Calculated properties

r2SCAN gives a (110) slab of Al<sub>2</sub>MoRu<sub>3</sub> [P4/mmm] (film thickness 6.3 Å) a surface energy of 2.59 J/m2.
WC gives a (110) slab of HgSeTeZn [Pmn2<sub>1</sub>] (film thickness 7.7 Å) (remark: doubtful: it includes the strain energy of another functional's geometry) a surface energy of 0.37 J/m2.
PBEsol predicts that a (010) slab of Hg<sub>2</sub>Se<sub>4</sub>TeZn<sub>3</sub> [Imm2] (film thickness 4.2 Å) has a surface energy of 0.24 J/m2.
LDA predicts that the (010) surface of Rb2SrSn2Se4 [C2/m] (8.4 Å film) (remark: doubtful: it includes the strain energy of another functional's geometry) has a surface energy of 0.40 J/m2.
PET-OMAD-S (machine-learned potential) gives a (110) slab of MgO<sub>3</sub>Zn<sub>2</sub> [C222<sub>1</sub>] (film thickness 8.6 Å) a surface energy of 1.76 J/m2.
mBEEF predicts that a (010) slab of calcium metatantalate [C2/m] (film thickness 7.6 Å) (remark: doubtful: it includes the strain energy of another functional's geometry) has a surface energy of 0.96 J/m2.
r²SCAN+rVV10 predicts that a (110) slab of Ni<sub>3</sub>Pt<sub>2</sub> [I4/mmm] (film thickness 3.8 Å) (remark: doubtful: it includes the strain energy of another functional's geometry) has a surface energy of 2.56 J/m2.
HSEsol predicts that a (0001) slab of rhombohedral holmium oxide fluoride (film thickness 6.3 Å) (remark: doubtful: it includes the strain energy of another functional's geometry) has a surface energy of 1.18 J/m2.